Computed values

When a Mg–Cl defect pair (MgSi–ClC) in 4H-carborundum [P6_3mc] (4H host, defect charge +1, C site (C–Si 4 × 1.89 Å) and Si site (Si–C 4 × 1.89–1.90 Å)) is calculated with r2SCAN (remark: such values missed their lab check), the Si 2p XPS binding energy shift from the pristine host (initial-state approximation, one atom 3.8 Å away from the defect center) is -0.03 eV, the C 1s XPS binding energy shift from the pristine host (initial-state approximation, one atom 4.0 Å away from the defect center) is 0.72 eV and the initial-state contribution to the C 1s XPS binding-energy shift from the pristine crystal, averaged over 2 atoms 4.1 Å from the defect centre is 0.74 eV.

We ran r2SCAN on a Si–P defect pair (SiHf–PSi) in zircon-type hafnium(IV) silicate (defect charge of +1) (remark: such values missed their lab check; the frozen core may make Si's shifts 10 to 20% too large) and found that its Si 2p XPS binding energy shift from the pristine host (initial-state approximation, one atom 1.8 Å away from the defect center) is 3.04 eV, its initial-state contribution to the Si 2p XPS binding-energy shift from the pristine crystal, averaged over 2 atoms 4.1 Å from the defect centre is 0.59 eV and its Si 2p XPS binding energy shift from the pristine host (initial-state approximation, one atom 4.3 Å away from the defect center) is 0.66 eV.